First-principles data

Q: What does PET-MAD-S 1.6 (machine-learned potential) give for Bi2PS (R-3m, #166) (remark: doubtful: it relaxed to a cell whose proportions differ from the given one's by over 8%)?
A: The G_Hill is 18.00 GPa, the Hill-averaged Young's modulus is 49.38 GPa, the elastic tensor component C11 is 89.33 GPa, the elastic tensor component C12 is 47.18 GPa, the elastic tensor component C13 is 57.51 GPa and the elastic tensor component C33 is 73.58 GPa.

Task: estimate the HSE06 result for AcHgO6I (P312, #149).
Answer: calculated smallest valence-to-conduction band gap at the same k-point 3.187 eV

Q: What does MS1 give for Mg2VO3 (C2/m)?
A: The calculated VBM–CBM gap is 1.4 eV.

Task: estimate the r2SCAN result for LiIn3Mn4Sn4 (I4mm, #107).
Answer: density of states N(E) averaged over approximately E_F ± 0.4 eV 0.425 states/eV per atom, spin polarization near the Fermi level -18.89 %, max. Γ phonon freq. (computed cell) 321.7 cm⁻¹ and largest single-site spin moment (m_max) 3.930 Bohr magnetons

Task: estimate the HSE06 result for NbTi3Sb2P2 (P3m1).
Answer: formation energy -1.0 eV per atom

Task: estimate the MACE-MPA-0 (machine-learned potential) result for Pd2AuIn (P4/mmm, #123).
Answer: formation energy -0.4 eV per atom

Task: estimate the HSE06 result for beta-dialuminium titanium pentaoxide (Cmcm, #63) (+1.5% biaxial strain in the (100) plane).
Answer: calculated VBM–CBM gap 4.8 eV

Task: estimate the HSE06 result for VPd3 (Pm-3m) (remark: doubtful).
Answer: elastic tensor component C11 103.3 GPa, elastic tensor component C12 126.1 GPa and elastic tensor component C44 84.69 GPa